Computed values

Sn2C in No. 119 by vdW-DF-cx -> average volume per atom 22.3 A^3/atom